Simulation summary

Within PET-OMat-S+D3(BJ) (machine-learned potential), GeH3K [No. 11] is found to have a formation energy of -0.18 eV per atom. The (010) surface plane of Cu3Ga8Pd2 [No. 65] (film 6.1 angstroms in thickness) was studied in HSE06 hybrid DFT, where its work function equals 4.52 eV. Within DFT-LDA, GaIn8 [No. 139] (remark: doubtful: it includes the strain energy of another functional's geometry) is found to have a formation energy of 0.02 eV per atom. A neutral vacancy on the Ba sublattice (VBa) in Ba2LaO6Zr [No. 12] (simulation box of 30 atoms) was studied in DFT (PBEsol) (remark: doubtful: the cells may differ in a second way, such as a distortion that only some of them made, so their differences needn't come from the stated change), where its DOS within ~0.4 eV of EF equals 0.849 states/eV per atom.